{"compound": "Hf3TiN4", "space_group": "Pm-3m", "system": "-1.5% biaxial strain in the (001) plane", "method": "PET-OMAD-S (machine-learned potential)", "volume [Å³/atom]": 10.6}